Simulation summary

[r2SCAN meta-GGA] diamond cubic silicon (Fd-3m, #227), Fe in an interstitial position, N↑ − N↓ equivalent to 3 μB at q = +1 and 2 μB at q = 0 (remark: this level is far from its measurements; such values missed their lab check): ΔE_rel at q = +1, initial geometry q = 0 = 0.08 eV, Huang–Rhys S of the final charge state +1 after a vertical transition at the geometry of charge state 0 = 3.3, 1D effective phonon energy ħΩ, charge +1, +1/0 CCD = 24 meV, ΔE_rel at q = 0, initial geometry q = +1 = 0.08 eV, Huang–Rhys S of the final charge state 0 after a vertical transition at the geometry of charge state +1 = 3.3, 1D effective phonon energy ħΩ, charge 0, +1/0 CCD = 25 meV
[scalar-relativistic r2SCAN] pair of neutral Mo and Cd atoms in vacuum, lowest state found, referenced to the free atoms (remark: not checked against measurements): E_int at R = 0.8 Å = 575.8 eV, E_int at R = 0.9 Å = 347.7 eV, E_int at R = 1 Å = 218.4 eV, E_int at R = 1.1 Å = 141.8 eV, E_int at R = 1.2 Å = 94.43 eV, E_int at R = 1.3 Å = 64.16 eV
[r2SCAN+rVV10] a shorted capacitor of wurtzite GaN (0001) between Pt(111) electrodes, 8 cation planes thick, fcc Pt strained to fit the film, abrupt single-domain model, planes counted from the interface that the polarization points away from (remark: not checked against measurements): g(E_F) for cation layer 7 = 0.013 per eV per cation, g(E_F) for cation layer 8 = 0.029 per eV per cation
[HSE06-D3(BJ)//r2SCAN+rVV10] solid MgCl2 (R-3m), etch reaction MgCl2(s) + CO(g) → MgCl2(CO)(g) (remark: only r2SCAN+rVV10 has a lab check's verdict): overall reaction energy, normalized per atom removed = 2.33 eV
[ωB97X-D3(BJ)] gaseous ZrCl3(OtBu)⁻, doublet, anion of: (tert-butoxo)trichlorozirconium: Hirshfeld charge on Zr = 0.40 e, partial charge per Cl atom (Hirshfeld) = -0.36 e, total Hirshfeld charge of the OC(CH₃)₃ fragment = -0.31 e, spin population (Hirshfeld) of the zirconium atom = 0.84, Hirshfeld N_α − N_β for each Cl atom = 0.04, Hirshfeld spin population on the tert-butoxide ligand = 0.04
[r2SCAN+rVV10] NH3 adsorbed on bare MgO(100), coverage 0.71 per nm², intact: deformation energy of the surface = 0.09 eV, molecular deformation energy on adsorption = 0.00 eV, adsorbate-surface interaction energy relative to the deformed fragments = -0.76 eV, nonlocal dispersion contribution to the adsorption energy = -0.11 eV, ZPE change on adsorption = 0.08 eV, highest normal-mode wavenumber of the adsorbate in the harmonic approximation = 3592 1/cm
[TASK on r2SCAN geometries] bulk InP (F-43m) in which 3.7% of the phosphorus sites are occupied by carbon (impurity density 7.3×10²⁰ cm⁻³), periodically arranged neutral impurities, cell dimensions from r2SCAN+rVV10 for the undoped crystal, no spin-orbit interaction (remark: not checked against measurements): VBM position above E_F = 0.196 eV, distance of the Fermi level below the bottom of the conduction band = 1.810 eV
[r2SCAN ΔSCF] amorphous In-Ga-Zn-O (In:Ga:Zn = 2:3:1), Zn atom (neighbours O at 1.94, 1.94 and 1.98 Å; H at 1.62 Å; nearest metal Zn at 2.88 Å; 1.62 Å from the defect) at interstitial H (charge -1; as H on metal; nearest metals Zn at 1.6 Å, Ga at 1.9 Å, Zn at 2.3 Å, Ga at 2.8 Å and Ga at 3.0 Å) (remark: not checked against measurements; a learned potential made the glass; usually not the lowest form at this charge; without the cell's charged background, about 0.2 eV higher per unit of positive charge): core-electron binding energy shift ΔCEBE of Zn 2p from the Zn mean in the defect-free film = -0.07 eV
[r2SCAN meta-GGA] underdense amorphous InGaZnO4 of density 5.53 g/cm³, O atom (bonded to 3 In and 1 Zn; 2.66 Å from the defect) at an O vacancy (charge 0; the missing O was bonded to 3 In; nearest metals In at 1.8 Å, In at 2.3 Å, In at 2.3 Å, Ga at 3.6 Å and Zn at 3.6 Å) (remark: not checked against measurements; a learned potential made the glass; with the core hole its sign may differ): O 1s BE shift (initial state only) vs. mean O BE of the defect-free film = -0.16 eV, initial-state ΔBE(O 1s) vs. the same atom without the defect = 0.13 eV
[RPBE ΔSCF on r2SCAN+rVV10 geometries] Rh(111) (clean surface), O atom (bonded to C, and to Rh of the surface; accepting an H bond from O) of intact adsorbed hexafluoroacetylacetone (enol), surface coverage 1.01 nm⁻² (remark: not checked against measurements): core-level O 1s binding-energy shift (relative to O bonded to C in gaseous Hhfac, after adding the adsorbate-free surface's work function) = -3.32 eV
[RPBE//rev-vdW-DF2] Mo(cyclo[CCHCHCHCHCH]) adsorbed on Mo/Si-terminated tetragonal MoSi2(110) (remark: the same calculation in rev-vdW-DF2 missed its lab check): energy of formation from Mo(s), CH4(g) and H2(g) = 8.16 eV
[r2SCAN+rVV10] AlN (amorphous), reaction Al-N + H2O → Al-OH + H-N of one molecule with one Al-N bond, at one 1.86 Å bond picked for a low transition state, with the attacked Al bonded to 4 N, and the leaving N to 4 Al at angles of 86°, 107° and 162° to the bond, in the product (remark: a learned potential made the glass; other bonds change too; the molecule falls apart with no barrier; the attacked bond doesn't fully break): Al–N distance for the scissile bond (attacked to departing atom) = 1.99 angstrom, d(Al–O) between the attacked atom and the O from the molecule = 2.02 angstrom, internuclear distance r from the transferred H to the O of the attacking molecule = 2.07 angstrom, internuclear distance r from the migrating H to the leaving-group N = 1.05 angstrom
[LC-ωPBE] •Si≡SiO2 dangling-bond center close to the interface between SiO2 and (110)-oriented Si0.75Ge0.25 biaxially strained to Si, 1.4 Å into the amorphous SiO2 from interface 1, total charge 0, reaction: Si• + HF → Si-F + H (remark: one path at one site in one model; not checked against measurements): ΔE_IS vs. DB⁰ + HF(g) = 0.39 eV, apparent reaction barrier measured from the isolated neutral dangling bond and gaseous HF = 1.20 eV, final-state energy relative to the isolated neutral dangling bond and gas-phase HF = -0.68 eV, ΔE(∞), reactants and products each at infinite separation = -0.74 eV
[LC-ωPBE-D3(BJ)/SMD//B3LYP-D4] HF2⁻-mediated Ge–Si bond scission in the SiGe model cluster GeH2(OH)-SiH3 in water, adduct-free direct pathway, 1 M etchant, 3 added explicit waters (remark: this method missed its lab check): free energy of the pre-reaction complex with respect to the isolated reactants at 25 °C = 27.6 kJ/mol, free energy of TS1 (forming Ge-F, breaking Ge-Si) relative to isolated reactants at 25 °C = 161.1 kJ/mol, free energy at 25 °C of the bond-cleaved intermediate with a new group on the centre, relative to the isolated reactants = 155.4 kJ/mol, free energy of the second transition state (2 hydrogen transfers) with respect to the isolated reactants at 25 °C = 154.3 kJ/mol, product-complex free energy at 25 °C, referenced to the free reactants = -1.3 kJ/mol
[HSE06 hybrid DFT] ferroelectric orthorhombic hafnium oxide, F replacing O, ground-state configuration in each charge state (remark: not checked against measurements): charge-state transition level (1−/1+) referenced to the VBM = 5.51 eV, linear pressure coefficient of ε(+1/-1) − E_VBM = 12 meV/GPa, pressure coefficient of the energy separation from the (+1/-1) level up to the CBM = -3 meV/GPa
[LAK on r2SCAN geometries] amorphous In-Ga-Zn-O (In:Ga:Zn = 2:1:1), O atom (bonded to 2 In and 1 Zn; 2.95 Å from the defect) at an O vacancy holding one H (charge +1; as H on metal; the missing O was bonded to 3 In and 1 Zn; nearest metals In at 1.9 Å, In at 2.2 Å, In at 2.3 Å, Ga at 3.5 Å and Zn at 3.5 Å) (remark: such values missed their lab check; a learned potential made the glass; includes a lasting rearrangement of the glass): ¹⁷O quadrupolar coupling constant C_Q = 2.66 MHz
[DFT (PBEsol)] gallium arsenide (F-43m, #216), ordered alloy with Ge substituting for 1 of 8 Ga atoms, neutral Ga7GeAs8 supercell, space group F-43m, uniaxial tension along [111], all other stress components relaxed (remark: not checked against measurements; earlier instabilities weren't tested): ideal tensile strength σ_ideal at the first Cauchy stress maximum = 11.7 GPa, critical engineering strain ε_c at peak tensile stress = 17.5 %, relative change in ideal tensile strength (ITS) compared with the undoped material = -9.2 %
[rev-vdW-DF2//r2SCAN+rVV10] amorphous SiO2 with 4.1 OH/nm², tricarbonyl(1,3-cyclohexadiene)ruthenium adsorbed on a full inhibitor layer of trimethoxy(propyl)silane (bound by Si(nPr)(OMe)3 + H* → SiC5H13O2* + CH4O; 2.8 per nm²), less one molecule per cell,, 1.45 nm² supercell (remark: not checked against measurements; one patch of a glass that a learned potential made; the slab has a lower form): energy of molecular adsorption, with negative values meaning bound = -0.66 eV
[r2SCAN meta-GGA] symmetric tilt boundary on the (10-11) plane of hcp osmium, rotation axis [1-210] (remark: this method missed its lab check): excess energy of the grain boundary per unit area = 0.77 J/m2, interfacial excess volume per unit area = 0.07 angstrom
[r2SCAN-D4//PBE0-D3(BJ)] gas-phase reaction SiH3(NEt2) + HF → SiH3F + HNEt2 (remark: not checked against measurements): 298 K reaction enthalpy = -87.3 kJ/mol
[RPBE + defect scattering theory] Ni2Al3 (P-3m1), C on Al's site, the 1a Al site (remark: not checked against measurements): average residual resistivity per at.% over crystal directions, dilute limit = 10.9 μΩ cm per at.%
[DFT (PBEsol)] Rh 5-mer on monolayer hexagonal BN, lowest-energy isomer identified, without surface reaction (remark: the same calculation in r2SCAN+rVV10 missed its lab check): cluster binding energy per atom vs. separated adatoms on the surface (positive = bound) = 2.17 eV, energy required to detach a single atom from the cluster onto the bare surface as an isolated adatom = 3.02 eV, energy per atom relative to the bulk metal = 2.81 eV, E_b = (E_slab + n E_atom − E_cluster/slab)/n = 3.86 eV, fragmentation energy into adsorbed clusters of 3 and 2 atoms = 4.72 eV
[r2SCAN-D4/SMD//B3LYP-D4] aqueous cleavage of the Ge-Ge bond of Ge(OGeH3)3-GeH3 (a cluster model of germanium under its native oxide) by water, +3 explicit H2O, pure H2O, associative (remark: this method missed its lab check; ωB97M-V's barriers for Ge and SiGe are far above those from measured etch rates): maximum Gibbs energy rise from the reactants or any minimum to a later transition state at 25 °C = 142.5 kJ/mol, log10(k_Eyring/s⁻¹) per bond at 25 °C in pure water = -12.2
[r2SCAN+rVV10] native oxide of tungsten, modeled as amorphous WO3 with 4.1 OH per nm², methoxo(methyl)bis(methylcyclopentadienyl)hafnium adsorbed, 1.46 nm² supercell (remark: one patch of a glass that a learned potential made): change in surface dipole moment per simulation cell upon adsorption (positive when its positive end faces outward) = 0.53 e Å, zero-point correction to the adsorption energy, ΔE_ZPE = 0.12 eV, entropy of adsorption in the harmonic approximation at 250 °C and 1 bar = -255 J/(mol K)
[rev-vdW-DF2 on r2SCAN+rVV10 geometries] hydrogenated amorphous carbon (a-C:H) with 36% H (modelled as C96H54), reaction C=C + H2O → C(OH)-CH of one molecule with one C=C bond, at one 1.34 Å bond picked for a low transition state, with the attacked C bonded to 3 C, and the double bond's other C to 1 H and 2 C at angles of 116° and 128° to the bond (remark: not checked against measurements; the glass is a bond-switching model): energy of the pre-reaction complex relative to the gas-phase molecule and the bare glass = -0.28 eV
[HSE06 hybrid DFT] interstitial hydrogen in amorphous indium gallium zinc oxide (In:Ga:Zn = 5:1:3), averaged across sites, E_F at the CBM, relative to half the H2 energy (remark: a learned potential made the glass; not checked against measurements): energy required to form the defect in charge state +1 = -1.05 eV, formation energy in charge state -1 (hydride configurations only for charge -1) = 1.41 eV
[r2SCAN+rVV10] short-circuited TaN(111)/HfO2(001)/TaN(111) capacitor with a polar Pca2_1 film and Ta-terminated electrodes, film thickness 8 cation planes, misfit strain taken up by rock-salt TaN, sharp interfaces, no domain walls, P measured from cubic fluorite (remark: not checked against measurements; an electrode reconstructed): mid-film out-of-plane polarization as a fraction of the bulk value = 111 %
[(RPA+rSE)@PBEsol//r2SCAN+rVV10] initially bare amorphous Al2O3, after adsorbing 14.4 HCl per nm², reaction HCl(g) → HCl(surface, split or whole), 1.11 nm² cell (remark: not checked against measurements; a rebuilt layer, which a real surface needn't reach; one patch of a glass that a learned potential made): average ΔE of reaction over the coverage range from zero to the present coverage = -0.74 eV
[r2SCAN+rVV10//rev-vdW-DF2] AlH(N(CH3)3) adsorbed on Al-terminated Al3Ta(110) (remark: the same calculation in rev-vdW-DF2 missed its lab check): E_f (vs. Al(s), CH4(g), NH3(g), H2(g)) = 2.06 eV
[harmonic transition-state theory on optB88-vdW//rev-vdW-DF2] the reaction Cu(hfac)2* → Cu(hfac)* + hfac* on Al-terminated θ-CuAl2(001) precovered with 3.8 C2H5 per nm², 1.83 nm² cell, hfac: hexafluoroacetylacetonate (remark: the same calculation in rev-vdW-DF2 missed its lab check on clean surfaces' barriers; the surface itself rearranges; may be too fast, as any rise to the separated fragments isn't counted; further bonds break past the saddle): log10 of the forward rate coefficient in s⁻¹ at 200 °C = 8.7, log10 of the forward rate coefficient in s⁻¹ at 300 °C = 9.3, log10 of the forward rate coefficient in s⁻¹ at 400 °C = 9.6, log10 γ (reaction probability per gas-phase collision with the surface, no blocking by the layer, 300 °C) = 0.0
[PBEsol ΔSCF on r2SCAN+rVV10 geometries] bare Ru(0001), Ru atom (bonded to 7 C, and to 2 Ru of the surface) of intact adsorbed tricarbonyl(1,3-cyclohexadiene)ruthenium, coverage 0.99 per nm² (remark: its lab check passed, but had no case like this; at best metastable, as a reacted form is lower; less sure for a transition metal in a compound): Ru 3d5/2 core-level binding energy relative to E_F (calibrated against one experimental peak) = 280.50 eV, ΔE_B(Ru 3d5/2) relative to the substrate line = 0.51 eV
[r2SCAN + harmonic transition-state theory] cubic purple plague (Fm-3m, #225), migration of the O interstitial, at 1 bar O2, assuming a dilute solution and no compound formation (remark: not checked against measurements; beyond the dilute limit, so only a formal value): log10 permeability in atoms/(m·s) at 100 °C = 39.0, log10 permeability in atoms/(m·s) at 400 °C = 29.6, log10 permeability in atoms/(m·s) at 800 °C = 25.3